First-principles data

compound	space group	method	result
Ca2MgPd3Sb4	P-4m2	r²SCAN	interband ε2 at 0.5 eV 55; interband ε2 at 0.75 eV 31; interband ε2 at 1 eV 20; interband ε2 at 1.25 eV 15; interband ε2 at 1.5 eV 9.6; interband ε2 at 2 eV 7.5
orthorhombic CuRuF7	Imma	r²SCAN	slope of Eg versus pressure -47.2 meV/GPa; calculated band gap volume deformation potential 0.48 eV; calculated slope of the minimum direct gap vs. ln(V/V0) 0.74 eV; log-log slope of magnetic moment versus volume 0.05; modulus of hydrostatic compression 10.2 GPa
trigonal CoNiAs2	P-3m1	r²SCAN	L* value 78; CIELAB red-green coordinate a* 0.00; colour coordinate b* 15; metric chroma C*ab 15
monoclinic TbHP4O12	P2_1/c	r2SCAN shifted to the HSE06 gap	index of refraction along b at a wavelength of 589 nm 1.58; real part of the refractive index at 589 nm with the electric field 29° off the a axis 1.59; n (λ = 589 nm, E at 18° to c) 1.59